compound & space group & method & VRH shear modulus G [GPa] & modulus of elasticity (Hill average) [GPa] & highest phonon frequency at q = 0 for the cell used in the calculation [1/cm] & energy relative to the composition-weighted average of SrO₂ and CaO₂ in their C2/c forms [meV atom⁻¹] & Poisson's ratio (Voigt–Reuss–Hill average) & longitudinal sound speed in the polycrystalline material [km s⁻¹] \\
\hline
ordered Sr₀.₇₅Ca₀.₂₅O₂ & #3 & GGA-PBEsol & 35.05 & 91.21 & 887.5 & 9.890 & 0.301 & 5.401 \\